Within r2SCAN, AuCuO4Zn (Imma) is found to have an elastic shear modulus of 25.7 GPa, a Young's modulus of 70.1 GPa, a Poisson coefficient of 0.36, a theoretical density of 7.17 g/cm³, a bulk modulus of elasticity of 56.0 GPa and an elastic anisotropy (universal index) of 6.1.